{"compound": "tetragonal Ca₅La", "space_group": "P4/mmm, no. 123", "method": "DFT (r2SCAN)", "permittivity at 633 nm (ε1)": -9.5, "permittivity at 633 nm (ε2)": 6.6}